Calculated properties

Q: What does DFT (r2SCAN) give for oxygen vacancy near the a-Al₂O₃/a-In₃GaZn₂O₈ interface (5.2 Å into the amorphous In3GaZn2O8 from interface 2, at a site bonded to 2 In + 2 Zn, Fermi level at the VBM of amorphous In3GaZn2O8, against O2 molecules) (remark: one site in one model; not checked against measurements)?
A: The formation energy, charge state +1 is 2.62 eV and the formation energy, charge state 0 is 3.55 eV.